[DFT-PBEsol] strontium germanide SrGe4 in I4/mmm, #139 (remark: without LO-TO splitting): ω_max(Γ) = 190 cm^-1
[DFT-PBEsol] hafnium tantalum carbide HfTaC2 in P-3m1, #164 (remark: without LO-TO splitting): ω_max(Γ) = 643 cm^-1
[DFT-PBEsol] CaCP2 in R-3m (remark: without LO-TO splitting): ω_max(Γ) = 1283 cm^-1
[PET-MAD-S 1.6 (machine-learned potential)] beta-LiAg in Pm-3m, #221 (remark: without LO-TO splitting): ω_max(Γ) = 319 cm^-1
[DFT-PBEsol] ruthenium nickel silicide RuNiSi4 in P4/mmm, #123 (remark: without LO-TO splitting): ω_max(Γ) = 394 cm^-1
[DFT-PBEsol] CaCu5-type SrCu5 in P6/mmm (remark: without LO-TO splitting): ω_max(Γ) = 255 cm^-1
[PET-OMAD-S (machine-learned potential)] HfSiC2 in P3m1, #156 (remark: without LO-TO splitting): ω_max(Γ) = 778 cm^-1
[DFT-r2SCAN] Pt2GeSi in P4/mmm (remark: without LO-TO splitting): ω_max(Γ) = 333 cm^-1